DFT results

1. AlBrCl3(a) → AlBrCl2(a) + Cl(a) on Al3Sc(111)-Al/Sc: r2SCAN+rVV10//rev-vdW-DF2 (remark: this method puts whole depositions too far uphill) ΔE of reaction with adsorbates at infinite separation -0.73 eV
2. the reaction OH* → H* + O* on Si-terminated NbSi2(10-12): RPBE//rev-vdW-DF2 (remark: not checked against measurements; the surface itself rearranges) ΔE of reaction with adsorbates at infinite separation -0.47 eV
3. *RuO4 → *RuO3 + *O on CO*-precovered Ru(0001), 7.9 CO* nm⁻², slab cell with a surface area of 1.02 nm²: RPBE//rev-vdW-DF2 (remark: this method puts whole depositions too far uphill; a bond is so stretched that an adsorbate may be little more than its pieces; an adsorbed state may be short-lived; it may split as it lands; a ligand has nearly left the adsorbed molecule) ΔE of reaction with adsorbates at infinite separation -0.86 eV
4. amorphous Si3N4 with 4.3×10¹⁴ cm⁻² NH2 and 4.3×10¹⁴ cm⁻² NH, reaction [C2H2O2]H* + RuO4 → [C2H2O2]ORuO2(OH)* at a full inhibitor layer of acetic acid (bound by AcOH + NH2* → C2H3O2* + NH3; 4.3 per nm²), in-plane cell area 1.16 nm²: optB88-vdW//r2SCAN+rVV10 (remark: not checked against measurements; its edge-sharing tetrahedra may be unusually reactive; one patch of a glass that a learned potential made; the slab has a lower form) reaction energy from the separated reactants to the adsorbed products -0.99 eV
5. reaction Mo(C2H5)I3* + H* → MoI3* + C2H6* on the Mo(110) surface: r2SCAN+rVV10//rev-vdW-DF2 (remark: this method puts whole depositions too far uphill; a bond is so stretched that an adsorbate may be little more than its pieces) ΔE of reaction with adsorbates at infinite separation 0.41 eV
6. a-Al2O3 (7.2 OH/nm²), reaction O-[C6H15Si]* + MoCl5 → O-MoCl4* + [C6H15Si]Cl at a full inhibitor layer of butyl(dimethylamino)dimethylsilane (bound by SiMe2(nBu)(NMe2) + H* → SiC6H15* + C2H7N; 2.7 per nm²), less one molecule per cell,, in-plane cell area 1.11 nm²: optB88-vdW//r2SCAN+rVV10 (remark: not checked against measurements; one patch of a glass that a learned potential made; the reference layer relaxed to a lower form; the slab has a lower form) reaction energy from the separated reactants to the adsorbed products -1.41 eV, reaction energy between isolated reactants and isolated products -1.02 eV
7. decomposition of adsorbed Co(CO)3(NO) to adsorbed Co(CO)3 and adsorbed NO on Al/Co-terminated CoAl(110): RPBE//rev-vdW-DF2 (remark: this method puts whole depositions too far uphill) ΔE of reaction with adsorbates at infinite separation -1.07 eV
8. the reaction N2H4* → NH2NH* + H* on Ir(111) precovered with 7.8 F per nm², 1.03 nm² cell: rev-vdW-DF2 (remark: not checked against measurements) ΔE of reaction with adsorbates at infinite separation 0.56 eV
9. a-SiO2 (4.1 OH/nm²), reaction [C7H17NO2Si]H* + Ru(EtCp)2 → [C7H17NO2Si]Ru(EtCp)* + EtCpH (Ru(EtCp)2 = bis(ethylcyclopentadienyl)ruthenium) at a full inhibitor layer of (3-aminopropyl)triethoxysilane (bound by APTES + H* → SiC7H18NO2* + C2H6O; 1.4 per nm²), less one molecule per cell,, in-plane cell area 1.45 nm²: r2SCAN+rVV10 (remark: not checked against measurements; one patch of a glass that a learned potential made; other bonds change too; the separated products may be too high; the slab has a lower form) reaction energy between isolated reactants and isolated products 2.66 eV
10. bare W(110) surface, reaction AlMe2(OiPr) → AlC4H10O* + CH3* (AlMe2(OiPr) = isopropoxodimethylaluminium) at a full inhibitor layer of bis(dimethylamino)dimethylsilane (bound by SiMe2(NMe2)2 → SiC4H12N* + C2H6N*; 1.3 per nm²), in-plane cell area 1.48 nm²: optB88-vdW//r2SCAN+rVV10 (remark: not checked against measurements) reaction energy from the separated reactants to the adsorbed products -0.78 eV
11. COOH* → CO2* + H* on Co(0001): r2SCAN+rVV10//rev-vdW-DF2 (remark: not checked against measurements) ΔE of reaction with adsorbates at infinite separation -0.12 eV
12. *SiClN(CH3)2 decomposition to *N(CH3)2 + *SiCl over the Si-terminated (021) facet of ZrSi2 (lattice constants c < a < b): rev-vdW-DF2 (remark: not checked against measurements) ΔE of reaction with adsorbates at infinite separation -0.81 eV
13. Si(001) 2×1 surface, H-terminated away from the reaction site, with one Sn atom in the nearest top-layer site of the same kind not bonded to the reaction site, reaction Cl* + H* → HCl(g) (recombinative desorption) at neighbouring atoms of two dimers in one row (Si-Cl and Si-H), in-plane supercell area 2.36 nm²: rev-vdW-DF2//r2SCAN+rVV10 (remark: not checked against measurements) ΔE to the non-interacting products (reaction energy) 3.11 eV
14. AlH(CH3)2(a) → AlH(CH3)(a) + CH3(a), θ-CuAl2(001), Al termination: r2SCAN+rVV10//rev-vdW-DF2 (remark: this method puts whole depositions too far uphill) ΔE of reaction with adsorbates at infinite separation 0.03 eV
15. bare amorphous HfO2 surface, reaction [C2H6N]* + MoO2Cl2 → Cl* + [C2H6N]MoO2Cl at a full inhibitor layer of (dimethylamino)trimethylsilane (bound by SiMe3(NMe2) → SiC3H9* + C2H6N*; 0.8 per nm²), in-plane cell area 1.19 nm²: r2SCAN+rVV10 (remark: not checked against measurements; in the adsorbed product the ligand only bridges to the surface; one patch of a glass that a learned potential made) reaction energy from the separated reactants to the adsorbed products -0.82 eV
16. clean TiN(100), reaction AlHMe2 → C2H6Al* + H* (by C-H scission, with the H going to the surface's N; AlHMe2 = hydridodimethylaluminium), in-plane cell area 1.16 nm²: r2SCAN+rVV10 (remark: not checked against measurements) reaction energy from the separated reactants to the adsorbed products -1.17 eV